{"formula": "Ti4AuC2S", "sg": "P-6m2", "xc": "r2SCAN", "plasma energy [eV]": 3.11, "root-mean-square Fermi velocity [×10⁵ m/s]": 2.87, "ρ·λ [×10⁻¹⁶ Ω m²]": 16.4, "ωp,min [eV]": 2.57, "largest principal plasma frequency [eV]": 3.35, "ρλ product along the best axis [×10⁻¹⁶ Ω m²]": 14.1}
{"formula": "Y2Ni4IrAs3", "sg": "P-4m2", "xc": "r2SCAN", "plasma energy [eV]": 3.33, "root-mean-square Fermi velocity [×10⁵ m/s]": 2.92, "ρ·λ [×10⁻¹⁶ Ω m²]": 14.5, "ωp,min [eV]": 1.31, "largest principal plasma frequency [eV]": 3.97, "ρλ product along the best axis [×10⁻¹⁶ Ω m²]": 10.6}
{"formula": "Ba2Zn4InSi3", "sg": "P-4m2, tetragonal", "xc": "r2SCAN", "plasma energy [eV]": 3.89, "root-mean-square Fermi velocity [×10⁵ m/s]": 7.74, "ρ·λ [×10⁻¹⁶ Ω m²]": 28.9, "ωp,min [eV]": 1.26, "largest principal plasma frequency [eV]": 4.68, "ρλ product along the best axis [×10⁻¹⁶ Ω m²]": 20.5}
{"formula": "Cu2IrIn", "sg": "P4/mmm", "xc": "r2SCAN", "plasma energy [eV]": 5.42, "root-mean-square Fermi velocity [×10⁵ m/s]": 7.58, "ρ·λ [×10⁻¹⁶ Ω m²]": 13.4, "ωp,min [eV]": 3.75, "largest principal plasma frequency [eV]": 6.08, "ρλ product along the best axis [×10⁻¹⁶ Ω m²]": 10.8}
{"formula": "Co4Sb3As", "sg": "Pmm2", "xc": "r2SCAN", "plasma energy [eV]": 2.92, "root-mean-square Fermi velocity [×10⁵ m/s]": 3.29, "ρ·λ [×10⁻¹⁶ Ω m²]": 20.5, "ωp,min [eV]": 2.78, "largest principal plasma frequency [eV]": 3.01, "ρλ product along the best axis [×10⁻¹⁶ Ω m²]": 18.4}
{"formula": "Pd7AlP2Te2", "sg": "I4/mmm, tetragonal", "xc": "r2SCAN", "plasma energy [eV]": 4.82, "root-mean-square Fermi velocity [×10⁵ m/s]": 7.52, "ρ·λ [×10⁻¹⁶ Ω m²]": 17.3, "ωp,min [eV]": 1.97, "largest principal plasma frequency [eV]": 5.74, "ρλ product along the best axis [×10⁻¹⁶ Ω m²]": 12.9}
{"formula": "Nb3Pt2N", "sg": "P4_132, cubic", "xc": "r2SCAN", "plasma energy [eV]": 2.26, "root-mean-square Fermi velocity [×10⁵ m/s]": 1.98, "ρ·λ [×10⁻¹⁶ Ω m²]": 20.7}
{"formula": "Zr2NbIn", "sg": "P4/mmm, tetragonal", "xc": "r2SCAN", "plasma energy [eV]": 3.66, "root-mean-square Fermi velocity [×10⁵ m/s]": 3.86, "ρ·λ [×10⁻¹⁶ Ω m²]": 15.0, "ωp,min [eV]": 3.39, "largest principal plasma frequency [eV]": 4.15, "ρλ product along the best axis [×10⁻¹⁶ Ω m²]": 11.8}
{"formula": "Ca2Cu5Au5", "sg": "Pmmm, orthorhombic", "xc": "r2SCAN", "plasma energy [eV]": 5.85, "root-mean-square Fermi velocity [×10⁵ m/s]": 8.37, "ρ·λ [×10⁻¹⁶ Ω m²]": 12.7, "ωp,min [eV]": 4.80, "largest principal plasma frequency [eV]": 7.42, "ρλ product along the best axis [×10⁻¹⁶ Ω m²]": 8.69}
{"formula": "CrAuSn4", "sg": "P4/mcc, tetragonal", "xc": "r2SCAN", "plasma energy [eV]": 3.33, "root-mean-square Fermi velocity [×10⁵ m/s]": 4.92, "ρ·λ [×10⁻¹⁶ Ω m²]": 23.2, "ωp,min [eV]": 3.07, "largest principal plasma frequency [eV]": 3.79, "ρλ product along the best axis [×10⁻¹⁶ Ω m²]": 18.3}
{"formula": "La3Rh4In7", "sg": "C2/m, monoclinic", "xc": "r2SCAN", "plasma energy [eV]": 3.16, "root-mean-square Fermi velocity [×10⁵ m/s]": 4.20, "ρ·λ [×10⁻¹⁶ Ω m²]": 21.6, "ωp,min [eV]": 2.09, "largest principal plasma frequency [eV]": 4.18, "ρλ product along the best axis [×10⁻¹⁶ Ω m²]": 12.8}
{"formula": "CuAg2Zn6", "sg": "Cmmm, orthorhombic", "xc": "r2SCAN", "plasma energy [eV]": 7.50, "root-mean-square Fermi velocity [×10⁵ m/s]": 11.0, "ρ·λ [×10⁻¹⁶ Ω m²]": 10.3, "ωp,min [eV]": 7.03, "largest principal plasma frequency [eV]": 7.89, "ρλ product along the best axis [×10⁻¹⁶ Ω m²]": 9.61}
{"formula": "Zr3CoC", "sg": "Cmcm, orthorhombic", "xc": "r2SCAN", "plasma energy [eV]": 2.31, "root-mean-square Fermi velocity [×10⁵ m/s]": 2.23, "ρ·λ [×10⁻¹⁶ Ω m²]": 22.4, "ωp,min [eV]": 1.76, "largest principal plasma frequency [eV]": 3.07, "ρλ product along the best axis [×10⁻¹⁶ Ω m²]": 13.1}
{"formula": "Zr3Ni7P4", "sg": "C2/m, monoclinic", "xc": "r2SCAN", "plasma energy [eV]": 2.09, "root-mean-square Fermi velocity [×10⁵ m/s]": 2.15, "ρ·λ [×10⁻¹⁶ Ω m²]": 26.6, "ωp,min [eV]": 1.64, "largest principal plasma frequency [eV]": 2.33, "ρλ product along the best axis [×10⁻¹⁶ Ω m²]": 21.7}
{"formula": "Nb12In3Sn", "sg": "Pmmm, orthorhombic", "xc": "r2SCAN", "plasma energy [eV]": 3.31, "root-mean-square Fermi velocity [×10⁵ m/s]": 2.27, "ρ·λ [×10⁻¹⁶ Ω m²]": 11.3, "ωp,min [eV]": 3.28, "largest principal plasma frequency [eV]": 3.36, "ρλ product along the best axis [×10⁻¹⁶ Ω m²]": 10.9}
{"formula": "Dy2NiAs2", "sg": "P6_3/mmc, hexagonal", "xc": "r2SCAN", "plasma energy [eV]": 2.07, "root-mean-square Fermi velocity [×10⁵ m/s]": 3.87, "ρ·λ [×10⁻¹⁶ Ω m²]": 47.6, "ωp,min [eV]": 1.61, "largest principal plasma frequency [eV]": 2.27, "ρλ product along the best axis [×10⁻¹⁶ Ω m²]": 41.1}
{"formula": "SrPdIn", "sg": "Pbcm, orthorhombic", "xc": "r2SCAN", "plasma energy [eV]": 3.45, "root-mean-square Fermi velocity [×10⁵ m/s]": 5.23, "ρ·λ [×10⁻¹⁶ Ω m²]": 24.4, "ωp,min [eV]": 1.59, "largest principal plasma frequency [eV]": 4.44, "ρλ product along the best axis [×10⁻¹⁶ Ω m²]": 16.2}
{"formula": "Tb2Ru3Si5", "sg": "Ibam, orthorhombic", "xc": "r2SCAN", "plasma energy [eV]": 1.60, "root-mean-square Fermi velocity [×10⁵ m/s]": 3.43, "ρ·λ [×10⁻¹⁶ Ω m²]": 70.6, "ωp,min [eV]": 1.06, "largest principal plasma frequency [eV]": 2.10, "ρλ product along the best axis [×10⁻¹⁶ Ω m²]": 45.6}
{"formula": "CoNi8Rh4", "sg": "C2/m, monoclinic", "xc": "r2SCAN", "plasma energy [eV]": 4.21, "root-mean-square Fermi velocity [×10⁵ m/s]": 2.88, "ρ·λ [×10⁻¹⁶ Ω m²]": 10.4, "ωp,min [eV]": 3.70, "largest principal plasma frequency [eV]": 4.61, "ρλ product along the best axis [×10⁻¹⁶ Ω m²]": 9.58}
{"formula": "Pd2In", "sg": "C2/m", "xc": "r2SCAN", "plasma energy [eV]": 5.89, "root-mean-square Fermi velocity [×10⁵ m/s]": 9.21, "ρ·λ [×10⁻¹⁶ Ω m²]": 13.5, "ωp,min [eV]": 4.27, "largest principal plasma frequency [eV]": 7.25, "ρλ product along the best axis [×10⁻¹⁶ Ω m²]": 9.16}
{"formula": "Ba2Au3Bi5", "sg": "Ibam, orthorhombic", "xc": "r2SCAN+rVV10", "plasma energy [eV]": 3.53, "root-mean-square Fermi velocity [×10⁵ m/s]": 5.54, "ρ·λ [×10⁻¹⁶ Ω m²]": 24.3, "ωp,min [eV]": 1.98, "largest principal plasma frequency [eV]": 4.42, "ρλ product along the best axis [×10⁻¹⁶ Ω m²]": 17.0}
{"formula": "AgSb3S6", "sg": "P2_1/m, monoclinic", "xc": "r2SCAN", "plasma energy [eV]": 1.56, "root-mean-square Fermi velocity [×10⁵ m/s]": 2.25, "ρ·λ [×10⁻¹⁶ Ω m²]": 50.4, "ωp,min [eV]": 0.90, "largest principal plasma frequency [eV]": 2.29, "ρλ product along the best axis [×10⁻¹⁶ Ω m²]": 23.5}
{"formula": "Y2FeNi", "sg": "Amm2, orthorhombic", "xc": "r2SCAN", "plasma energy [eV]": 2.27, "root-mean-square Fermi velocity [×10⁵ m/s]": 2.71, "ρ·λ [×10⁻¹⁶ Ω m²]": 29.8, "ωp,min [eV]": 1.16, "largest principal plasma frequency [eV]": 3.13, "ρλ product along the best axis [×10⁻¹⁶ Ω m²]": 16.0}
{"formula": "SrPdAg3", "sg": "P21/m", "xc": "r2SCAN", "plasma energy [eV]": 4.13, "root-mean-square Fermi velocity [×10⁵ m/s]": 6.78, "ρ·λ [×10⁻¹⁶ Ω m²]": 21.0, "ωp,min [eV]": 3.96, "largest principal plasma frequency [eV]": 4.38, "ρλ product along the best axis [×10⁻¹⁶ Ω m²]": 19.1}
{"formula": "ReOBr4", "sg": "I4/m, tetragonal", "xc": "r2SCAN+rVV10", "plasma energy [eV]": 0.73, "root-mean-square Fermi velocity [×10⁵ m/s]": 1.28, "ρ·λ [×10⁻¹⁶ Ω m²]": 129, "ωp,min [eV]": 0.73, "largest principal plasma frequency [eV]": 0.74, "ρλ product along the best axis [×10⁻¹⁶ Ω m²]": 125}
{"formula": "TiTcRhSn", "sg": "F-43m, cubic", "xc": "r2SCAN", "plasma energy [eV]": 0.38, "root-mean-square Fermi velocity [×10⁵ m/s]": 2.29, "ρ·λ [×10⁻¹⁶ Ω m²]": 964}
{"formula": "La2Ni3PdGe4", "sg": "P-4m2, tetragonal", "xc": "r2SCAN", "plasma energy [eV]": 4.16, "root-mean-square Fermi velocity [×10⁵ m/s]": 4.35, "ρ·λ [×10⁻¹⁶ Ω m²]": 12.9, "ωp,min [eV]": 2.79, "largest principal plasma frequency [eV]": 4.70, "ρλ product along the best axis [×10⁻¹⁶ Ω m²]": 10.3}
{"formula": "Hf2GeP", "sg": "P6_3/mmc, hexagonal", "xc": "r2SCAN", "plasma energy [eV]": 3.86, "root-mean-square Fermi velocity [×10⁵ m/s]": 4.48, "ρ·λ [×10⁻¹⁶ Ω m²]": 15.3, "ωp,min [eV]": 2.83, "largest principal plasma frequency [eV]": 4.29, "ρλ product along the best axis [×10⁻¹⁶ Ω m²]": 12.3}
{"formula": "Al5Ge", "sg": "Cmmm, orthorhombic", "xc": "r2SCAN", "plasma energy [eV]": 10.60, "root-mean-square Fermi velocity [×10⁵ m/s]": 13.7, "ρ·λ [×10⁻¹⁶ Ω m²]": 6.33, "ωp,min [eV]": 10.22, "largest principal plasma frequency [eV]": 10.89, "ρλ product along the best axis [×10⁻¹⁶ Ω m²]": 6.01}
{"formula": "Nb2Pd4Pt", "sg": "C2/m, monoclinic", "xc": "r2SCAN", "plasma energy [eV]": 3.35, "root-mean-square Fermi velocity [×10⁵ m/s]": 2.92, "ρ·λ [×10⁻¹⁶ Ω m²]": 14.8, "ωp,min [eV]": 2.75, "largest principal plasma frequency [eV]": 4.01, "ρλ product along the best axis [×10⁻¹⁶ Ω m²]": 10.2}
{"formula": "Pd6Au5S", "sg": "Immm", "xc": "r2SCAN", "plasma energy [eV]": 3.49, "root-mean-square Fermi velocity [×10⁵ m/s]": 4.50, "ρ·λ [×10⁻¹⁶ Ω m²]": 19.0, "ωp,min [eV]": 2.94, "largest principal plasma frequency [eV]": 4.03, "ρλ product along the best axis [×10⁻¹⁶ Ω m²]": 14.5}
{"formula": "ScMg2In", "sg": "Cmcm, orthorhombic", "xc": "r2SCAN", "plasma energy [eV]": 3.68, "root-mean-square Fermi velocity [×10⁵ m/s]": 5.14, "ρ·λ [×10⁻¹⁶ Ω m²]": 20.3, "ωp,min [eV]": 3.31, "largest principal plasma frequency [eV]": 4.12, "ρλ product along the best axis [×10⁻¹⁶ Ω m²]": 17.3}